Relaxed structures from a DFT study of these cases:
- C on O's site with added H near the interface of amorphous Al2O3 on amorphous InGaZn4O7
- C on O's site near the interface of amorphous Al2O3 on amorphous InGaZn4O7

They can include metastable forms and reference structures, such as a clean host or a free molecule. Learned potentials proposed many of the starting structures, and made any amorphous part.

A periodic cell (Al52CGa11In11O154Zn44, charge +4), relaxed in r2SCAN:
273
Lattice="11 0 0 0 11 0 0 0 25.5228" pbc="T T T"
Al 3.654 1.388 0.03
Zn 3.598 4.421 0.059
Zn 0.581 1.366 0.205
O 5.554 3.93 0.178
O 8.583 7.762 0.203
Al 10.702 4.6 0.385
Zn 2.27 6.99 0.404
Zn 5.112 8.669 0.373
Ga 6.656 0.5 0.536
Zn 10.534 7.905 0.458
O 6.997 9.724 0.601
In 7.574 5.818 0.668
O 3.232 8.867 0.8
Zn 8.633 2.317 1.418
O 6.024 7.204 1.422
O 3 5.604 1.459
O 3.965 1.888 1.701
O 10.428 1.556 1.828
O 6.892 1.359 2.146
O 7.765 3.984 2.068
O 0.884 7.603 2.105
In 7.737 8.442 2.145
O 10.843 4.481 2.179
In 5.722 3.183 2.26
Zn 4.487 6.513 2.365
Zn 1.359 5.697 2.582
O 8.714 6.603 2.608
Zn 2.374 8.886 2.623
Zn 10.656 10.884 2.76
Ga 3.054 0.949 3.02
O 9.524 9.339 3.008
O 1.655 10.682 2.996
Zn 0.321 2.772 3.17
O 4.898 4.862 3.308
Zn 10.463 7.636 3.491
O 3.794 7.88 3.619
In 8.924 4.803 3.652
O 6.946 9.549 3.705
Zn 6.324 0.574 3.84
O 2.147 2.4 3.818
O 4.39 10.952 3.8
O 5.439 2.458 4.401
Zn 5.223 8.957 4.428
O 1.93 5.438 4.46
In 3.434 3.84 4.584
O 10.168 3.343 4.721
Ga 8.653 9.966 4.661
O 10.282 0.136 4.808
Zn 5.745 5.749 4.815
O 0.959 8.387 4.821
Zn 1.101 10.356 5.002
O 9.925 6.326 5.095
Zn 2.622 7.255 5.061
O 7.549 4.981 5.306
O 7.653 0.388 5.4
O 6.353 7.363 5.596
Zn 4.302 0.565 5.654
In 0.339 4.824 5.742
Zn 9.391 1.564 5.876
O 8.895 8.63 5.945
Ga 8.118 6.829 5.97
O 2.424 0.236 6.139
O 4.626 4.638 6.056
In 6.414 3.221 6.152
O 4.941 9.721 6.218
In 10.799 7.988 6.535
O 1.726 3.564 6.692
O 3.288 7.614 6.838
Zn 1.452 1.643 6.9
Zn 6.597 10.668 6.882
O 5.414 1.392 7.078
O 8.17 2.46 7.148
Zn 5.347 8.055 7.215
Zn 2.923 9.568 7.253
O 0.465 6.159 7.472
O 10.674 1.426 7.588
O 0.921 9.29 7.634
Zn 4.578 5.081 7.91
O 8.533 6.725 7.852
O 6.1 3.911 8.242
Zn 2.217 6.853 8.2
O 6.679 9.446 8.402
Zn 4.157 1.175 8.533
Zn 9.645 2.784 8.524
Ga 1.851 3.81 8.526
Zn 0.02 10.735 8.464
O 5.562 6.666 8.578
Zn 6.889 2.179 8.668
Zn 7.187 5.447 8.768
O 2.511 2.117 8.909
Zn 10.107 5.661 8.877
O 3.807 10.281 8.882
O 3.007 5.128 9.053
In 8.167 8.298 9.295
O 8.703 4.354 9.372
O 0.308 3.987 9.495
O 9.473 9.97 9.554
O 5.657 1.28 9.94
O 2.257 7.66 9.927
Zn 5.587 10.152 9.963
O 8.511 1.878 10.101
O 1.074 10.911 10.177
O 10.164 7.047 10.312
Zn 5.322 7.265 10.347
Ga 8.439 0.138 10.621
In 2.764 9.586 10.572
O 7.333 6.863 10.768
In 1.999 1.657 10.91
Ga 8.314 3.542 11.027
Zn 3.354 5.178 10.98
Ga 0.864 7.21 10.974
O 7.197 9.938 11.147
O 4.653 8.835 11.211
Zn 10.757 9.916 11.161
Ga 5.349 2.37 11.37
O 3.627 3.196 11.442
O 6.542 3.784 11.447
Zn 0.199 4.303 11.463
O 3.311 0.275 11.749
O 1.544 5.726 11.949
O 4.72 6.129 11.946
Zn 8.96 6.782 11.886
O 9.365 4.8 11.978
O 0.454 2.462 12.093
O 0.771 8.645 12.091
O 9.469 10.948 12.196
Zn 6.481 5.525 12.319
Ga 10.038 1.52 12.937
O 5.548 1.399 13.009
O 8.427 2.462 13.026
Zn 4.725 7.93 12.958
Zn 7.628 9.483 12.956
Al 3.948 0.555 13.345
Zn 3.639 3.395 13.372
O 8.873 7.982 13.498
Al 1.963 6.226 13.686
O 3.015 7.644 13.814
Zn 10.802 8.472 13.811
Zn 9.012 4.37 13.86
O 2.884 1.726 14.048
Ga 7.111 1.673 14.112
O 7.483 5.604 14.118
O 6.305 8.39 14.111
Zn 1.186 2.597 14.232
O 2.49 4.662 14.287
O 4.2 10.09 14.303
O 10.833 1.173 14.486
O 10.66 3.91 14.522
O 0.5 6.784 14.491
O 7.198 10.782 14.56
C 5.029 3.688 14.706
O 1.136 9.677 14.688
O 6.283 3.393 14.754
Al 7.662 7.359 14.918
Al 2.782 9.057 14.875
Al 5.731 9.804 15.267
Al 0.233 10.902 15.569
O 4.732 4.428 15.736
Al 6.715 4.972 15.736
O 7.974 1.798 15.874
O 9.615 10.149 15.965
Al 8.113 0.071 16.145
Al 2.807 4.525 16.1
O 6.442 6.615 16.137
Al 10.866 3.903 16.223
Al 0.676 6.764 16.232
O 1.569 3.247 16.262
O 2.389 6.248 16.308
O 8.958 7.397 16.302
O 3.216 8.869 16.535
O 5.46 0.193 16.56
O 8.027 4.42 16.73
O 6.596 9.024 16.671
O 10.675 5.511 16.925
O 0.914 0.504 16.993
O 0.461 8.296 17.102
Al 9.747 8.789 17.101
O 10.078 2.869 17.315
Al 1.611 1.961 17.537
Al 8.22 2.7 17.455
Al 5.047 1.488 17.642
Al 8.969 5.733 17.585
Al 3.419 6.356 17.797
Al 6.403 7.478 17.752
Al 2.049 8.895 17.822
O 7.767 0.026 17.883
O 3.321 1.572 17.905
O 3.207 4.592 17.915
Al 6.182 10.208 18.016
O 6.261 2.699 18.063
O 5.049 6.486 18.409
O 7.765 6.644 18.562
O 2.457 7.414 18.711
O 9.543 9.463 18.722
O 1.205 2.919 18.969
O 5.793 8.831 19.017
O 2.254 10.184 18.957
O 8.825 2.003 19.09
O 9.298 4.691 19.1
O 5.18 0.395 19.182
Al 10.293 3.146 19.164
Al 9.009 0.221 19.296
Al 3.331 0.504 19.379
Al 2.589 4.132 19.562
Al 5.869 3.204 19.74
O 1.215 5.339 20.034
O 4.038 3.051 20.088
O 6.551 4.773 20.105
Al 5.277 5.986 20.123
Al 10.039 8.588 20.146
Al 8.238 5.669 20.164
O 10.703 0.331 20.303
O 0.756 8.491 20.258
Al 1.986 7.071 20.397
O 9.346 7.073 20.474
Al 1.209 10.226 20.53
O 3.651 5.566 20.599
Al 5.003 8.693 20.607
O 7.83 10.827 20.593
O 2.462 0.537 20.898
Al 6.254 0.448 21.02
O 10.594 3.1 20.971
O 3.305 8.373 21.039
O 6.022 2.166 21.151
O 5.889 7.251 21.192
Al 0.632 4.45 21.438
O 5.254 10.115 21.575
Al 10.787 1.504 21.728
O 9.579 9.239 21.722
Al 4.33 2.666 21.872
O 2.254 3.804 22.007
O 8.447 5.578 22.035
O 1.861 6.635 22.157
Al 9.071 7.319 22.228
Al 8.478 10.525 22.281
O 0.961 10.169 22.441
Al 3.332 5.358 22.514
O 9.27 1.182 22.562
Al 2.373 0.399 22.692
O 4.031 1.192 22.804
O 4.769 4.128 22.804
Al 3.013 8.091 22.805
O 6.855 0.376 22.936
O 1.095 1.706 22.989
O 10.848 4.834 22.995
O 7.673 7.971 23.029
Al 6.013 7.258 23.104
O 4.253 6.847 23.157
O 10.478 7.521 23.311
O 7.586 3.42 23.409
Al 9.003 4.605 23.363
Al 10.644 9.345 23.439
Al 5.068 10.596 23.392
O 3.288 9.874 23.507
Al 7.921 1.708 23.574
Al 0.855 6.374 23.698
Al 1.673 3.328 23.798
Al 6.076 4.255 24.012
O 8.981 9.996 23.956
O 2.321 5.118 24.091
O 5.771 8.918 24.065
O 6.572 5.917 24.212
O 1.969 7.886 24.252
Al 7.735 8.904 24.589
O 3.076 2.78 24.742
Al 2.143 9.594 25.04
O 5.078 0.433 25.09
O 9.103 4.751 25.146
O 0.323 9.55 25.146
O 0.449 3.202 25.156
O 8.006 1.487 25.29
O 2.203 0.364 25.451
O 0.379 6.158 25.461

A periodic cell (Al52CGa11In11O154Zn44, charge +4), relaxed in r2SCAN:
273
Lattice="11 0 0 0 11 0 0 0 25.5228" pbc="T T T"
Al 3.653 1.385 0.004
Zn 3.584 4.418 0.051
Zn 0.579 1.367 0.176
O 5.545 3.938 0.174
O 8.576 7.754 0.198
Al 10.7 4.598 0.376
Zn 2.263 6.992 0.406
Zn 5.108 8.676 0.374
Ga 6.661 0.501 0.524
Zn 10.527 7.9 0.453
O 7.004 9.727 0.596
In 7.569 5.822 0.662
O 3.228 8.868 0.799
Zn 8.63 2.331 1.397
O 6.02 7.209 1.421
O 2.99 5.6 1.455
O 3.949 1.897 1.677
O 10.428 1.568 1.804
O 6.887 1.369 2.132
O 7.763 3.995 2.056
O 0.882 7.604 2.109
In 7.731 8.446 2.137
In 5.719 3.193 2.239
O 10.836 4.481 2.174
Zn 4.474 6.525 2.352
Zn 1.351 5.699 2.581
O 8.713 6.616 2.615
Zn 2.37 8.892 2.617
Zn 10.643 10.889 2.716
Ga 3.043 0.962 2.994
O 9.519 9.348 2.988
O 1.644 10.693 2.97
Zn 0.315 2.769 3.162
O 4.899 4.877 3.289
Zn 10.459 7.648 3.486
In 8.93 4.806 3.635
O 3.786 7.887 3.619
O 6.936 9.565 3.687
Zn 6.3 0.593 3.823
O 2.142 2.406 3.813
O 4.369 10.969 3.794
O 5.435 2.483 4.369
Zn 5.222 8.964 4.416
O 1.929 5.443 4.458
In 3.44 3.849 4.557
Ga 8.644 9.992 4.633
O 10.162 3.346 4.716
O 10.268 0.161 4.774
Zn 5.743 5.77 4.79
O 0.954 8.405 4.829
Zn 1.079 10.374 4.958
O 9.936 6.334 5.084
Zn 2.615 7.264 5.062
O 7.549 5.001 5.282
O 7.641 0.417 5.368
Zn 4.25 0.556 5.647
O 6.347 7.38 5.584
In 0.341 4.822 5.738
Zn 9.38 1.579 5.85
Ga 8.122 6.851 5.922
O 8.896 8.654 5.909
O 4.622 4.66 6.032
In 6.401 3.243 6.121
O 2.375 0.21 6.151
O 4.932 9.735 6.202
In 10.786 7.976 6.53
O 1.704 3.555 6.702
O 3.269 7.628 6.845
Zn 6.572 10.722 6.847
Zn 1.432 1.639 6.921
O 5.361 1.428 7.041
O 8.149 2.456 7.13
Zn 5.323 8.084 7.201
Zn 2.878 9.566 7.262
O 0.482 6.149 7.469
O 10.645 1.404 7.586
O 0.893 9.214 7.721
O 8.587 6.773 7.793
Zn 4.598 5.132 7.88
O 6.128 3.965 8.206
Zn 2.197 6.887 8.227
O 6.668 9.539 8.384
Zn 4.128 1.175 8.516
Zn 9.633 2.78 8.501
Ga 1.863 3.818 8.532
Zn 10.993 10.712 8.464
Zn 6.864 2.208 8.629
O 5.578 6.714 8.564
Zn 7.219 5.514 8.694
O 2.47 2.096 8.893
Zn 10.175 5.69 8.906
O 3.775 10.282 8.882
O 3.028 5.139 9.012
In 8.173 8.362 9.165
O 8.738 4.406 9.285
O 0.353 3.981 9.555
O 9.434 10.004 9.587
O 5.636 1.332 9.883
O 2.33 7.573 10.011
Zn 5.564 10.184 9.957
O 8.517 1.948 10.117
O 1.031 10.874 10.17
O 10.268 6.995 10.381
Zn 5.452 7.293 10.377
Ga 8.399 0.202 10.626
O 7.432 7.001 10.628
In 2.743 9.566 10.577
In 1.898 1.643 10.874
Ga 8.309 3.653 10.932
Zn 3.398 5.304 10.915
Ga 0.933 7.169 11.086
O 4.655 8.846 11.193
Zn 10.716 9.908 11.2
O 7.092 10.127 11.213
Ga 5.35 2.411 11.317
O 3.632 3.256 11.331
O 6.549 3.831 11.414
Zn 0.228 4.304 11.515
O 3.235 0.289 11.732
Zn 8.929 6.831 11.858
O 9.368 4.801 11.96
O 4.787 6.158 11.96
O 0.38 2.433 12.131
O 1.639 5.682 12.073
O 0.813 8.676 12.103
O 9.425 10.979 12.206
Zn 6.378 5.37 12.56
Zn 4.773 7.996 12.947
O 5.46 1.506 12.959
Ga 9.895 1.553 13.005
Zn 7.654 9.624 12.971
O 8.302 2.511 13.23
Zn 3.411 3.468 13.18
Al 3.922 0.602 13.297
O 8.906 8.078 13.483
Zn 9.091 4.333 13.841
Al 2.117 6.221 13.804
O 3.084 7.689 13.834
Zn 10.848 8.443 13.824
O 2.886 1.82 13.986
O 7.641 5.706 14.071
O 6.331 8.478 14.095
Ga 6.921 1.758 14.326
Zn 1.133 2.465 14.277
O 4.184 10.168 14.309
O 2.88 4.724 14.409
O 10.745 1.147 14.521
O 10.77 3.936 14.522
O 0.606 6.777 14.527
O 7.145 10.864 14.611
O 5.592 4.203 14.724
O 1.135 9.702 14.694
Al 7.706 7.498 14.898
Al 2.79 9.104 14.874
C 5.477 2.994 15.199
Al 5.712 9.858 15.294
Al 6.841 5.141 15.595
Al 0.188 10.876 15.593
O 7.994 1.81 15.978
O 4.52 2.869 16.034
O 9.583 10.124 15.976
O 6.412 6.698 16.079
Al 8.1 0.077 16.194
Al 10.886 3.902 16.242
Al 2.889 4.337 16.194
O 1.56 3.182 16.287
Al 0.726 6.732 16.273
O 8.956 7.404 16.291
O 2.402 6.108 16.357
O 3.206 8.848 16.523
O 5.402 0.187 16.615
O 7.995 4.435 16.665
O 6.623 9.072 16.669
O 10.659 5.513 16.924
O 0.87 0.479 17.017
O 0.47 8.279 17.107
Al 9.752 8.775 17.117
O 10.062 2.902 17.334
Al 4.946 1.645 17.468
Al 8.196 2.717 17.517
Al 1.576 1.913 17.607
Al 8.952 5.733 17.57
Al 6.391 7.52 17.736
Al 3.426 6.297 17.824
Al 2.061 8.881 17.829
O 7.764 0.018 17.927
O 3.273 1.537 17.992
O 3.305 4.514 17.961
Al 6.146 10.271 18.044
O 6.287 2.667 18.116
O 5.063 6.478 18.391
O 7.75 6.654 18.536
O 2.46 7.385 18.699
O 9.56 9.46 18.729
O 1.188 2.929 18.998
O 5.765 8.839 18.994
O 2.273 10.157 18.971
O 8.844 1.998 19.122
O 9.252 4.683 19.079
Al 10.284 3.157 19.179
Al 9.009 0.215 19.312
O 5.201 0.396 19.254
Al 3.377 0.461 19.411
Al 2.608 4.099 19.637
Al 5.886 3.164 19.769
O 1.212 5.344 20.019
O 4.062 3.029 20.143
O 6.551 4.755 20.109
Al 5.284 5.968 20.106
Al 8.217 5.674 20.159
Al 10.043 8.584 20.152
O 10.717 0.329 20.314
O 0.759 8.482 20.26
Al 1.982 7.067 20.391
O 9.338 7.07 20.463
Al 1.219 10.218 20.54
O 3.655 5.552 20.586
Al 5.003 8.678 20.596
O 7.831 10.809 20.605
O 2.481 0.507 20.916
Al 6.229 0.416 20.959
O 10.569 3.123 20.986
O 3.307 8.357 21.029
O 6.064 2.143 21.195
O 5.896 7.236 21.173
Al 0.608 4.479 21.433
O 5.27 10.08 21.59
Al 10.777 1.515 21.725
O 9.584 9.234 21.726
Al 4.394 2.631 21.901
O 2.224 3.827 21.978
O 8.442 5.58 22.03
O 1.859 6.63 22.151
Al 9.07 7.32 22.223
Al 8.467 10.515 22.291
Al 3.328 5.35 22.505
O 0.971 10.15 22.456
O 9.265 1.177 22.561
Al 2.377 0.387 22.703
O 4.042 1.172 22.824
O 4.765 4.119 22.812
Al 3.015 8.084 22.798
O 6.857 0.347 22.964
O 1.096 1.705 22.975
O 10.836 4.848 22.997
O 7.671 7.976 23.015
O 4.256 6.837 23.141
Al 6.015 7.254 23.094
O 10.475 7.516 23.312
O 7.58 3.422 23.408
Al 8.995 4.607 23.359
Al 10.644 9.34 23.441
Al 5.087 10.579 23.392
O 3.301 9.854 23.505
Al 7.907 1.704 23.559
Al 0.854 6.373 23.697
Al 1.669 3.328 23.776
Al 6.075 4.26 24.012
O 8.989 9.986 23.962
O 2.317 5.113 24.081
O 5.776 8.898 24.074
O 6.577 5.919 24.206
O 1.972 7.875 24.248
Al 7.731 8.9 24.583
O 3.073 2.781 24.721
Al 2.145 9.585 25.027
O 5.075 0.414 25.099
O 0.45 3.205 25.142
O 9.099 4.75 25.144
O 0.326 9.539 25.153
O 8.005 1.495 25.279
O 2.2 0.363 25.409
O 0.38 6.157 25.462

A periodic cell (Al52CGa11In11O154Zn44, charge +4), relaxed in r2SCAN:
273
Lattice="11 0 0 0 11 0 0 0 25.5228" pbc="T T T"
Al 3.639 1.382 0.005
Zn 3.57 4.412 0.033
Zn 0.576 1.376 0.195
O 5.539 3.95 0.164
O 8.566 7.741 0.176
Al 10.696 4.594 0.37
Zn 2.235 7.009 0.44
Zn 10.514 7.893 0.448
Zn 5.103 8.659 0.406
Ga 6.649 0.495 0.529
O 7.002 9.722 0.597
In 7.562 5.808 0.667
O 3.221 8.873 0.806
Zn 8.62 2.316 1.405
O 2.989 5.591 1.437
O 6.02 7.193 1.426
O 3.939 1.898 1.673
O 10.423 1.562 1.808
O 6.878 1.362 2.133
O 7.758 3.985 2.055
O 0.894 7.593 2.099
In 7.742 8.436 2.134
O 10.843 4.471 2.163
In 5.711 3.189 2.25
Zn 4.47 6.505 2.361
Zn 1.36 5.677 2.588
O 8.716 6.599 2.585
Zn 2.379 8.891 2.64
Zn 10.659 10.885 2.731
Ga 3.055 0.957 3.012
O 9.535 9.337 2.977
O 1.655 10.69 2.98
Zn 0.32 2.762 3.168
O 4.885 4.863 3.301
Zn 10.477 7.644 3.49
In 8.936 4.799 3.633
O 3.801 7.88 3.62
O 6.952 9.56 3.68
Zn 6.311 0.588 3.839
O 2.147 2.4 3.817
O 4.382 10.961 3.801
O 5.449 2.476 4.375
Zn 5.255 8.934 4.434
O 1.938 5.438 4.46
In 3.436 3.832 4.597
Ga 8.655 9.985 4.629
O 10.176 3.345 4.713
O 10.282 0.152 4.774
Zn 5.747 5.745 4.804
O 0.968 8.396 4.821
Zn 1.089 10.364 4.987
O 9.948 6.325 5.059
Zn 2.629 7.257 5.067
O 7.559 4.989 5.279
O 7.656 0.404 5.376
O 6.356 7.366 5.576
Zn 4.284 0.519 5.668
In 0.349 4.815 5.743
Zn 9.398 1.564 5.869
Ga 8.134 6.841 5.909
O 8.912 8.641 5.892
In 6.418 3.218 6.136
O 4.631 4.647 6.052
O 2.406 0.2 6.156
O 4.987 9.713 6.215
In 10.799 7.971 6.531
O 1.746 3.549 6.683
O 3.277 7.631 6.846
Zn 1.462 1.631 6.915
Zn 6.615 10.705 6.884
O 5.396 1.405 7.046
O 8.178 2.455 7.135
Zn 5.338 8.069 7.22
Zn 2.875 9.557 7.297
O 0.496 6.147 7.461
O 10.679 1.417 7.586
O 0.878 9.267 7.679
O 8.615 6.761 7.768
Zn 4.605 5.096 7.912
O 6.138 3.939 8.207
Zn 2.232 6.847 8.225
O 6.741 9.547 8.437
Zn 4.17 1.157 8.528
Zn 9.664 2.799 8.512
Ga 1.876 3.801 8.52
Zn 0.028 10.748 8.508
O 5.592 6.688 8.56
Zn 6.909 2.205 8.663
Zn 7.227 5.507 8.666
O 2.527 2.108 8.913
Zn 10.17 5.69 8.914
O 3.828 10.262 8.882
O 3.033 5.115 9.05
In 8.271 8.347 9.165
O 8.716 4.417 9.294
O 0.33 3.97 9.487
O 9.47 10.023 9.624
O 5.649 1.338 9.909
O 2.292 7.618 9.962
Zn 5.624 10.163 10.001
O 8.534 1.95 10.096
O 1.123 10.898 10.194
O 10.226 7.019 10.375
Zn 5.497 7.231 10.398
O 7.459 7.107 10.638
In 2.807 9.556 10.587
Ga 8.448 0.219 10.678
In 2.038 1.652 10.92
Ga 8.307 3.644 10.951
Zn 3.39 5.203 10.975
Ga 0.908 7.19 11.041
O 4.697 8.803 11.203
Zn 10.793 9.921 11.201
Ga 5.368 2.406 11.344
O 7.06 10.31 11.355
O 3.659 3.223 11.482
O 6.551 3.817 11.453
Zn 0.25 4.294 11.456
O 3.399 0.289 11.722
O 9.427 4.757 11.925
O 4.777 6.114 11.95
Zn 8.861 6.739 11.931
O 1.61 5.693 12.013
O 0.506 2.459 12.126
O 0.865 8.67 12.11
O 9.545 0.009 12.194
Zn 6.279 5.286 12.733
Zn 7.632 9.458 12.943
Ga 10.041 1.577 12.965
Zn 4.754 7.912 12.951
O 5.502 1.58 13.111
O 8.405 2.478 13.084
Al 3.961 0.577 13.339
Zn 3.711 3.383 13.436
O 8.923 8.095 13.525
Al 2.035 6.178 13.749
Zn 9.021 4.412 13.842
O 7.722 5.791 13.85
O 3.054 7.619 13.847
Zn 10.835 8.458 13.798
O 2.892 1.737 14.03
Ga 7.124 1.606 14.075
O 6.301 8.382 14.139
Zn 1.194 2.562 14.212
O 4.185 10.103 14.283
O 5.418 4.149 14.369
O 2.64 4.636 14.403
O 10.802 1.191 14.534
O 10.66 3.881 14.498
O 0.554 6.765 14.508
O 7.151 10.776 14.543
O 1.117 9.681 14.721
Al 7.689 7.281 14.874
Al 2.771 9.057 14.856
Al 5.707 9.806 15.236
C 5.288 4.064 15.607
Al 0.173 10.892 15.589
O 7.745 1.81 15.867
O 4.345 3.177 15.988
O 9.546 10.163 15.99
O 6.468 6.716 16.145
Al 7.983 0.013 16.178
Al 10.766 3.794 16.206
Al 2.699 4.319 16.214
Al 0.659 6.701 16.247
O 1.437 3.114 16.307
O 2.348 6.102 16.39
O 8.98 7.368 16.363
O 3.228 8.853 16.504
O 5.332 0.264 16.574
O 6.695 9.231 16.677
O 7.886 4.427 16.942
O 10.642 5.423 16.88
Al 6.307 5.187 16.97
O 0.818 0.418 17.067
O 0.478 8.241 17.139
Al 9.77 8.797 17.1
Al 4.8 1.822 17.199
O 9.932 2.81 17.32
Al 8.085 2.648 17.486
Al 1.504 1.871 17.632
Al 8.991 5.74 17.585
Al 6.459 7.681 17.698
Al 3.369 6.218 17.846
Al 2.09 8.886 17.813
O 7.694 0.184 17.927
O 3.242 1.554 17.951
O 6.122 2.729 18.038
O 3.158 4.471 18.001
Al 6.055 10.396 18.052
O 5.153 6.178 18.194
O 7.649 6.59 18.522
O 2.592 7.43 18.73
O 9.474 9.498 18.697
O 5.65 8.817 18.895
O 1.103 2.9 19.013
O 2.301 10.171 18.959
O 9.361 4.783 19.136
O 8.707 2.081 19.186
Al 10.207 3.167 19.186
Al 8.95 0.274 19.317
O 5.182 0.343 19.367
Al 3.384 0.509 19.401
Al 2.551 4.064 19.696
Al 5.846 3.072 19.762
O 1.191 5.385 20.009
O 6.562 4.674 20.062
Al 5.31 5.897 20.08
Al 9.999 8.639 20.123
O 4.03 2.972 20.155
Al 8.222 5.672 20.173
O 0.723 8.501 20.186
O 10.679 0.353 20.282
Al 1.95 7.103 20.378
O 9.233 7.151 20.427
O 3.675 5.532 20.541
Al 1.21 10.237 20.5
Al 4.955 8.666 20.566
O 7.805 10.792 20.609
O 2.452 0.534 20.893
Al 6.201 0.373 21.017
O 10.518 3.136 20.997
O 3.267 8.38 21.033
O 5.883 7.215 21.084
O 6.06 2.115 21.213
Al 0.553 4.509 21.409
O 5.294 9.992 21.635
Al 10.758 1.525 21.715
O 9.594 9.257 21.723
Al 4.401 2.603 21.912
O 2.19 3.848 21.899
O 8.452 5.597 22.016
O 1.853 6.642 22.133
Al 9.056 7.351 22.203
Al 8.455 10.509 22.297
O 0.964 10.15 22.421
Al 3.316 5.349 22.469
O 9.251 1.17 22.558
Al 2.363 0.379 22.681
O 4.042 1.134 22.803
O 4.753 4.112 22.792
Al 3.002 8.084 22.798
O 1.092 1.712 22.949
O 6.843 0.336 22.969
O 10.822 4.858 22.992
O 7.644 8.008 22.975
O 4.257 6.834 23.089
Al 6.006 7.26 23.079
O 10.471 7.518 23.284
O 7.57 3.427 23.392
Al 8.983 4.617 23.357
Al 10.641 9.342 23.427
Al 5.07 10.541 23.416
O 3.282 9.846 23.51
Al 7.894 1.707 23.556
Al 0.852 6.373 23.689
Al 1.657 3.324 23.752
Al 6.064 4.265 24.003
O 2.311 5.094 24.037
O 8.981 9.976 23.962
O 5.761 8.872 24.101
O 6.581 5.922 24.174
O 1.977 7.856 24.252
Al 7.717 8.895 24.582
O 3.076 2.769 24.685
Al 2.14 9.581 25.034
O 5.06 0.403 25.102
O 0.45 3.205 25.127
O 9.092 4.744 25.14
O 0.324 9.525 25.134
O 7.984 1.498 25.275
O 2.184 0.363 25.407
O 0.372 6.152 25.447
